Calculations on a freestanding (101)-oriented tetragonal ZrO<sub>2</sub> (P42/nmc) thin film with a thickness of 5 cation layers (top and bottom surfaces each with 3 NH<sub>3</sub> added per 45 Å², Miller indices of the 3.6 × 3.6 × 5.2 Å cell) with one-shot HSE06 on r2SCAN+rVV10 orbitals and geometries (remark: not checked against measurements) yield an energy of the parent bulk crystal relative to the bulk monoclinic (P21/c) phase of 96.6 meV per cation.
Calculations on a freestanding (100)-oriented tetragonal HfO<sub>2</sub> (P42/nmc) thin film with a thickness of 8 cation layers (top and bottom surfaces each with 1 HF added per 37 Å², Miller indices of the 3.6 × 3.6 × 5.2 Å cell) with one-shot HSE06 on r2SCAN+rVV10 orbitals and geometries (remark: not checked against measurements) yield an energy of the parent bulk crystal relative to the bulk monoclinic (P21/c) phase of 155.5 meV per cation.
With one-shot HSE06 on r2SCAN+rVV10 orbitals and geometries, we obtain for a free-standing (001) slab of polar orthorhombic (Pca21) Hf<sub>0.5</sub>Zr<sub>0.5</sub>O<sub>2</sub> with 6 cation layers (polar axis c, Hf and Zr in alternate planes, with 1 × (O²⁻ added on the positive face and O²⁻ taken off on the negative face) per 26 Å² cell, faces named by its polarization as cut) (remark: not checked against measurements) an energy of the parent bulk crystal relative to the bulk monoclinic (P21/c) phase of 66.7 meV per cation.